{"compound": "deposition of ruthenium on Ru(0001) by thermal ALD cycles of Ru(CH2CHCH2)2(1,5-C8H12)/HCOOH", "system": "doses: 10 Pa for 2 s then 100 Pa for 10 s, with 5 s purges, cod: 1,5-cyclooctadiene", "method": "a mean-field microkinetic model on rev-vdW-DF2 (worse than guessing on published processes)", "remark": "this model missed its lab check; the model has no sink for the precursor's carbon, so any that stays limits growth; no growth of Ru, with solid C favoured; that may be false, as this functional puts deposition too far uphill", "net GPC (Ru, 100 °C) [atoms/nm²]": 0.00, "net GPC (Ru, 200 °C) [atoms/nm²]": 0.00, "net GPC (Ru, 300 °C) [atoms/nm²]": 0.00}